## Al₂PSb (space group R3m, No. 160), (0001) in-plane biaxial strain of +1%
AM05 results
softest optical mode frequency at q = 0 (negative if unstable): 72.71 cm^-1

## SeSnO₄ (space group Cmmm, No. 65)
GGA-PBEsol results
V/N: 12 Å³ per atom

## InGaSSe (space group P3m1, No. 156), (0001) in-plane biaxial strain of -1.5%
PBE+D3(BJ) results
electron effective mass m*: 0.13 m_e

## WNb2ReS8 (space group Pmm2)
r²SCAN+rVV10 results
near-Fermi-level density of states (DOS, window half-width ≈ 0.4 eV): 0.251 states/eV per atom